Simulation summary

## 4H-SiC [P63mc], Sc on Si's site next to Ti on Si's site, 4H polytype, charge 0, spin 1/2, on the quasi-cubic site of Si and the quasi-cubic site of Si, about C1 symmetry, nucleus: Si with 4 C at 1.87 to 1.88 Å, 1.87 Å from the atom with the most spin
PBEsol on HSE06 geometries results
remark: the isotropic part lacks core polarization
²⁹Si isotropic hyperfine coupling constant: 15.2 MHz
b(²⁹Si) (A∥ = a + 2b): 0.62 MHz

## Si (silicon), lithium–vacancy defect pair (Li(i)–Vac(Si)), charge +1, spin 1, about C3v symmetry, nucleus: Si with 4 Si at 2.36 Å, 5.82 Å from the atom with the most spin, mean of 3 alike
hybrid DFT (HSE06) results
remark: the isotropic part lacks core polarization
²⁹Si isotropic hyperfine coupling constant: -4.53 MHz
b(²⁹Si) (A∥ = a + 2b): -0.98 MHz